Relaxed structures from a DFT study of H2 adsorbed on Si-terminated Mo3Si(110) precovered with 8.9 Si per nm²

They can include metastable forms and reference structures, such as a clean host or a free molecule. Learned potentials proposed many of the starting structures, and made any amorphous part.

A slab (H2Mo48Si36), relaxed in rev-vdW-DF2 with the first 32 atoms held:
86
Lattice="11.9807 0 0 -3.9936 11.2955 0 0 0 25" pbc="T T F"
Si 5.99 0 6
Si 9.984 1.412 6
Si 1.997 2.824 6
Si 5.99 4.236 6
Si -1.997 5.648 6
Si 1.997 7.06 6
Si 5.99 8.472 6
Si -1.997 9.884 6
Mo 0.499 0.706 6.865
Mo 3.494 0.706 6.865
Mo -0.499 3.53 6.865
Mo 8.486 3.53 6.865
Mo 4.493 6.354 6.865
Mo 7.488 6.354 6.865
Mo 0.499 9.178 6.865
Mo 3.494 9.178 6.865
Mo 7.987 0.706 7.729
Mo 5.99 2.118 7.729
Mo 3.994 3.53 7.729
Mo 1.997 4.942 7.729
Mo 0 6.354 7.729
Mo -1.997 7.766 7.729
Mo 7.987 9.178 7.729
Mo 5.99 10.589 7.729
Mo 1.498 2.118 8.594
Mo 10.483 2.118 8.594
Mo 6.489 4.942 8.594
Mo 9.485 4.942 8.594
Mo 2.496 7.766 8.594
Mo 5.491 7.766 8.594
Mo -1.498 10.589 8.594
Mo 1.498 10.589 8.594
Si 0.005 0 9.44
Si 3.998 1.404 9.439
Si 3.988 5.656 9.439
Si 7.982 7.06 9.44
Si 0.002 8.479 9.43
Si 3.992 9.876 9.43
Si 7.997 2.826 9.457
Si -0.01 4.234 9.457
Mo 9.458 0.661 10.316
Mo 6.532 0.751 10.315
Mo 5.468 3.476 10.29
Mo 2.519 3.584 10.291
Mo 1.455 6.309 10.315
Mo -1.471 6.398 10.316
Mo -2.535 9.137 10.316
Mo 6.529 9.219 10.316
Mo 2.017 0.735 11.128
Mo 0.001 2.112 11.143
Mo 7.986 4.948 11.142
Mo 5.97 6.324 11.127
Mo 3.994 7.753 11.145
Mo -0.001 10.602 11.145
Mo 9.984 3.53 11.177
Mo 1.997 9.178 11.163
Mo 4.478 2.047 12.07
Mo 7.622 2.176 12.135
Mo 0.365 4.884 12.137
Mo 3.51 5.012 12.072
Mo 8.42 7.643 12.11
Mo -0.43 7.91 12.074
Mo 4.422 10.446 12.075
Mo 7.553 10.713 12.11
Si 2.085 2.95 12.741
Si 5.904 4.109 12.738
Si 6.072 0.125 12.772
Si 9.963 1.329 12.787
Si -1.977 5.731 12.787
Si 1.914 6.936 12.772
Si 6.08 8.556 12.772
Si -2.088 9.8 12.772
Si 3.323 0.439 13.643
Si 0.872 0.951 13.632
Si 7.115 6.109 13.632
Si 4.665 6.62 13.644
Si 3.245 8.815 13.65
Si 0.75 9.539 13.649
Si -0.489 3.071 13.68
Si 8.472 3.989 13.68
Si 8.047 0.682 14.292
Si -0.062 6.38 14.293
Si -2.084 7.802 14.29
Si 6.077 10.554 14.29
H 5.878 2.691 16.105
H 5.401 3.25 16.271

A slab (H2Mo48Si36), relaxed in rev-vdW-DF2 with the first 32 atoms held:
86
Lattice="11.9807 0 0 -3.9936 11.2955 0 0 0 25" pbc="T T F"
Si 5.99 0 6
Si 9.984 1.412 6
Si 1.997 2.824 6
Si 5.99 4.236 6
Si -1.997 5.648 6
Si 1.997 7.06 6
Si 5.99 8.472 6
Si -1.997 9.884 6
Mo 0.499 0.706 6.865
Mo 3.494 0.706 6.865
Mo -0.499 3.53 6.865
Mo 8.486 3.53 6.865
Mo 4.493 6.354 6.865
Mo 7.488 6.354 6.865
Mo 0.499 9.178 6.865
Mo 3.494 9.178 6.865
Mo 7.987 0.706 7.729
Mo 5.99 2.118 7.729
Mo 3.994 3.53 7.729
Mo 1.997 4.942 7.729
Mo 0 6.354 7.729
Mo -1.997 7.766 7.729
Mo 7.987 9.178 7.729
Mo 5.99 10.589 7.729
Mo 1.498 2.118 8.594
Mo 10.483 2.118 8.594
Mo 6.489 4.942 8.594
Mo 9.485 4.942 8.594
Mo 2.496 7.766 8.594
Mo 5.491 7.766 8.594
Mo -1.498 10.589 8.594
Mo 1.498 10.589 8.594
Si 0.005 0 9.44
Si 3.999 1.404 9.439
Si 3.989 5.656 9.439
Si 7.982 7.06 9.44
Si 0.002 8.479 9.43
Si 3.992 9.876 9.43
Si 7.997 2.826 9.457
Si -0.01 4.234 9.457
Mo 9.458 0.661 10.316
Mo 6.532 0.751 10.316
Mo 5.468 3.476 10.291
Mo 2.519 3.584 10.29
Mo 1.455 6.309 10.315
Mo -1.471 6.398 10.316
Mo -2.535 9.136 10.316
Mo 6.529 9.219 10.316
Mo 2.017 0.735 11.127
Mo 0.001 2.111 11.142
Mo 7.986 4.948 11.143
Mo 5.97 6.325 11.127
Mo 3.994 7.754 11.145
Mo -0.001 10.602 11.145
Mo 9.984 3.53 11.177
Mo 1.997 9.177 11.163
Mo 4.477 2.048 12.072
Mo 7.623 2.176 12.137
Mo 0.365 4.883 12.135
Mo 3.509 5.013 12.07
Mo 8.421 7.643 12.11
Mo -0.429 7.909 12.074
Mo 4.423 10.445 12.074
Mo 7.554 10.712 12.11
Si 2.083 2.952 12.738
Si 5.902 4.109 12.74
Si 6.073 0.124 12.772
Si 9.965 1.33 12.788
Si -1.977 5.73 12.787
Si 1.915 6.935 12.773
Si 6.082 8.555 12.772
Si -2.087 9.8 12.772
Si 3.323 0.439 13.644
Si 0.874 0.949 13.632
Si 7.114 6.11 13.632
Si 4.664 6.621 13.643
Si 3.244 8.816 13.65
Si 0.748 9.541 13.65
Si -0.483 3.07 13.681
Si 8.474 3.99 13.68
Si 8.049 0.68 14.293
Si -0.061 6.378 14.291
Si -2.084 7.801 14.29
Si 6.078 10.553 14.29
H 2.678 4.05 16.102
H 2.111 4.537 16.19

A slab (H2Mo48Si36), relaxed in rev-vdW-DF2 with the first 32 atoms held:
86
Lattice="11.9807 0 0 -3.9936 11.2955 0 0 0 25" pbc="T T F"
Si 5.99 0 6
Si 9.984 1.412 6
Si 1.997 2.824 6
Si 5.99 4.236 6
Si -1.997 5.648 6
Si 1.997 7.06 6
Si 5.99 8.472 6
Si -1.997 9.884 6
Mo 0.499 0.706 6.865
Mo 3.494 0.706 6.865
Mo -0.499 3.53 6.865
Mo 8.486 3.53 6.865
Mo 4.493 6.354 6.865
Mo 7.488 6.354 6.865
Mo 0.499 9.178 6.865
Mo 3.494 9.178 6.865
Mo 7.987 0.706 7.729
Mo 5.99 2.118 7.729
Mo 3.994 3.53 7.729
Mo 1.997 4.942 7.729
Mo 0 6.354 7.729
Mo -1.997 7.766 7.729
Mo 7.987 9.178 7.729
Mo 5.99 10.589 7.729
Mo 1.498 2.118 8.594
Mo 10.483 2.118 8.594
Mo 6.489 4.942 8.594
Mo 9.485 4.942 8.594
Mo 2.496 7.766 8.594
Mo 5.491 7.766 8.594
Mo -1.498 10.589 8.594
Mo 1.498 10.589 8.594
Si 0.005 0 9.441
Si 3.998 1.404 9.439
Si 3.989 5.656 9.44
Si 7.982 7.06 9.44
Si 0.002 8.479 9.431
Si 3.992 9.876 9.43
Si 7.997 2.826 9.457
Si -0.01 4.234 9.457
Mo 9.458 0.661 10.316
Mo 6.532 0.751 10.315
Mo 5.468 3.476 10.291
Mo 2.519 3.584 10.291
Mo 1.455 6.309 10.315
Mo -1.471 6.398 10.316
Mo -2.535 9.137 10.316
Mo 6.529 9.219 10.316
Mo 2.017 0.735 11.128
Mo 0.001 2.112 11.143
Mo 7.986 4.948 11.143
Mo 5.97 6.324 11.128
Mo 3.994 7.753 11.145
Mo 0 10.602 11.144
Mo 9.984 3.53 11.177
Mo 1.997 9.178 11.16
Mo 4.478 2.048 12.072
Mo 7.622 2.176 12.137
Mo 0.365 4.884 12.136
Mo 3.509 5.013 12.072
Mo 8.421 7.643 12.11
Mo -0.429 7.909 12.076
Mo 4.423 10.445 12.074
Mo 7.554 10.712 12.11
Si 2.084 2.951 12.74
Si 5.903 4.109 12.74
Si 6.073 0.124 12.77
Si 9.964 1.328 12.787
Si -1.977 5.731 12.786
Si 1.914 6.936 12.772
Si 6.08 8.555 12.772
Si -2.088 9.8 12.772
Si 3.325 0.436 13.644
Si 0.873 0.951 13.632
Si 7.117 6.108 13.632
Si 4.665 6.622 13.644
Si 3.239 8.82 13.649
Si 0.748 9.541 13.645
Si -0.49 3.072 13.679
Si 8.477 3.987 13.679
Si 8.047 0.679 14.293
Si -0.063 6.373 14.292
Si -2.085 7.8 14.291
Si 6.077 10.552 14.289
H 0.507 8.411 17.083
H 0.773 9.077 17.309

A slab (H2Mo48Si36), relaxed in rev-vdW-DF2 with the first 32 atoms held:
86
Lattice="11.9807 0 0 -3.9936 11.2955 0 0 0 25" pbc="T T F"
Si 5.99 0 6
Si 9.984 1.412 6
Si 1.997 2.824 6
Si 5.99 4.236 6
Si -1.997 5.648 6
Si 1.997 7.06 6
Si 5.99 8.472 6
Si -1.997 9.884 6
Mo 0.499 0.706 6.865
Mo 3.494 0.706 6.865
Mo -0.499 3.53 6.865
Mo 8.486 3.53 6.865
Mo 4.493 6.354 6.865
Mo 7.488 6.354 6.865
Mo 0.499 9.178 6.865
Mo 3.494 9.178 6.865
Mo 7.987 0.706 7.729
Mo 5.99 2.118 7.729
Mo 3.994 3.53 7.729
Mo 1.997 4.942 7.729
Mo 0 6.354 7.729
Mo -1.997 7.766 7.729
Mo 7.987 9.178 7.729
Mo 5.99 10.589 7.729
Mo 1.498 2.118 8.594
Mo 10.483 2.118 8.594
Mo 6.489 4.942 8.594
Mo 9.485 4.942 8.594
Mo 2.496 7.766 8.594
Mo 5.491 7.766 8.594
Mo -1.498 10.589 8.594
Mo 1.498 10.589 8.594
Si 0.005 -0.001 9.44
Si 3.999 1.404 9.439
Si 3.989 5.656 9.439
Si 7.982 7.06 9.44
Si 0.002 8.479 9.43
Si 3.992 9.876 9.43
Si 7.997 2.826 9.457
Si -0.01 4.234 9.457
Mo 9.458 0.661 10.316
Mo 6.532 0.751 10.316
Mo 5.468 3.476 10.291
Mo 2.519 3.584 10.289
Mo 1.455 6.309 10.315
Mo -1.471 6.398 10.316
Mo -2.535 9.136 10.316
Mo 6.529 9.219 10.316
Mo 2.017 0.735 11.127
Mo 0.001 2.111 11.142
Mo 7.986 4.948 11.143
Mo 5.97 6.324 11.128
Mo 3.994 7.753 11.145
Mo 0 10.602 11.145
Mo 9.984 3.53 11.177
Mo 1.997 9.178 11.163
Mo 4.478 2.047 12.072
Mo 7.623 2.176 12.137
Mo 0.365 4.883 12.136
Mo 3.509 5.013 12.07
Mo 8.421 7.643 12.111
Mo -0.429 7.909 12.074
Mo 4.423 10.445 12.074
Mo 7.554 10.712 12.11
Si 2.083 2.95 12.736
Si 5.902 4.109 12.74
Si 6.073 0.124 12.772
Si 9.965 1.33 12.787
Si -1.977 5.73 12.787
Si 1.914 6.935 12.773
Si 6.082 8.556 12.772
Si -2.087 9.8 12.772
Si 3.323 0.439 13.645
Si 0.873 0.95 13.632
Si 7.114 6.11 13.632
Si 4.664 6.621 13.643
Si 3.244 8.816 13.65
Si 0.748 9.54 13.65
Si -0.484 3.07 13.681
Si 8.474 3.989 13.68
Si 8.049 0.68 14.293
Si -0.06 6.375 14.292
Si -2.081 7.801 14.29
Si 6.078 10.553 14.29
H 2.792 4.119 15.755
H 2.481 4.06 16.438

A slab (H2Mo48Si36), relaxed in rev-vdW-DF2 with the first 32 atoms held:
86
Lattice="11.9807 0 0 -3.9936 11.2955 0 0 0 25" pbc="T T F"
Si 5.99 0 6
Si 9.984 1.412 6
Si 1.997 2.824 6
Si 5.99 4.236 6
Si -1.997 5.648 6
Si 1.997 7.06 6
Si 5.99 8.472 6
Si -1.997 9.884 6
Mo 0.499 0.706 6.865
Mo 3.494 0.706 6.865
Mo -0.499 3.53 6.865
Mo 8.486 3.53 6.865
Mo 4.493 6.354 6.865
Mo 7.488 6.354 6.865
Mo 0.499 9.178 6.865
Mo 3.494 9.178 6.865
Mo 7.987 0.706 7.729
Mo 5.99 2.118 7.729
Mo 3.994 3.53 7.729
Mo 1.997 4.942 7.729
Mo 0 6.354 7.729
Mo -1.997 7.766 7.729
Mo 7.987 9.178 7.729
Mo 5.99 10.589 7.729
Mo 1.498 2.118 8.594
Mo 10.483 2.118 8.594
Mo 6.489 4.942 8.594
Mo 9.485 4.942 8.594
Mo 2.496 7.766 8.594
Mo 5.491 7.766 8.594
Mo -1.498 10.589 8.594
Mo 1.498 10.589 8.594
Si 0.005 0 9.44
Si 3.998 1.404 9.439
Si 3.988 5.656 9.439
Si 7.982 7.06 9.44
Si 0.002 8.479 9.43
Si 3.992 9.876 9.43
Si 7.997 2.826 9.457
Si -0.01 4.234 9.457
Mo 9.458 0.661 10.316
Mo 6.532 0.751 10.315
Mo 5.468 3.476 10.29
Mo 2.519 3.584 10.291
Mo 1.455 6.309 10.315
Mo -1.471 6.398 10.316
Mo -2.535 9.137 10.316
Mo 6.529 9.219 10.316
Mo 2.017 0.735 11.127
Mo 0.001 2.112 11.143
Mo 7.986 4.948 11.143
Mo 5.97 6.325 11.127
Mo 3.994 7.753 11.145
Mo -0.001 10.602 11.145
Mo 9.984 3.53 11.177
Mo 1.997 9.178 11.163
Mo 4.478 2.046 12.07
Mo 7.622 2.176 12.136
Mo 0.365 4.884 12.137
Mo 3.51 5.012 12.072
Mo 8.42 7.643 12.11
Mo -0.43 7.91 12.074
Mo 4.422 10.446 12.074
Mo 7.553 10.713 12.11
Si 2.085 2.95 12.741
Si 5.903 4.109 12.739
Si 6.072 0.124 12.772
Si 9.963 1.329 12.787
Si -1.977 5.731 12.787
Si 1.914 6.936 12.772
Si 6.08 8.555 12.772
Si -2.088 9.8 12.772
Si 3.322 0.439 13.642
Si 0.871 0.952 13.632
Si 7.115 6.11 13.632
Si 4.665 6.62 13.644
Si 3.245 8.815 13.65
Si 0.75 9.539 13.65
Si -0.49 3.072 13.68
Si 8.472 3.989 13.68
Si 8.048 0.681 14.292
Si -0.062 6.379 14.293
Si -2.084 7.802 14.29
Si 6.077 10.553 14.29
H 5.663 2.621 16.017
H 5.237 3.136 16.363
